| Crystal | System | Functional | Remark | Electric quadrupole coupling constant C_Q of the ²H nucleus [MHz] | EFG asymmetry parameter η |
|---|---|---|---|---|---|
| a-InGaZnO4 at a low density of 5.24 g/cm³ | H atom (of a hydroxyl; nearest O at 0.964 and 2.40 Å; its O has In at 2.11 Å (which has 4 O), In at 2.13 Å (5 O)) at an O vacancy holding two H (charge +2; as one H on metal and a hydroxyl; the missing O was bonded to 2 In and 2 Zn; nearest metals In at 2.0 Å, In at 2.2 Å, Zn at 2.2 Å, Zn at 2.3 Å and Ga at 3.4 Å) | LAK on r²SCAN geometries | such values missed their lab check, which had only other elements; a learned potential made the glass | 0.312 | 0.02 |